First-principles data

formula & symmetry & theory & calculated smallest valence-to-conduction band gap at the same k-point [eV] \\
\hline
SrCa2F6 & P-3m1 & PBEsol & 7.211 \\